Computed values

Calculations on LaCu3O4 in Pm-3n with r²SCAN+U yield a permittivity at 633 nm (ε1) of 4.4 and a permittivity at 633 nm (ε2) of 0.23.

Calculations on La3Ga4Al4 in Immm with r²SCAN yield a permittivity at 633 nm (ε1) of 1.6 and a permittivity at 633 nm (ε2) of 25.